Computed values

At the DFT-HSE06 level, half-Heusler TiNiGe (F-43m) shows a bulk elastic modulus of 164 GPa.